Mg at the Σ19 (116)[1-10] STGB in bcc Mo, one solute atom per 0.61 nm²; PBEsol (remark: the same calculation in r2SCAN missed its lab check); min E_seg vs. substitutional solute in bulk Mo (E_seg < 0: segregation favored): -0.96 eV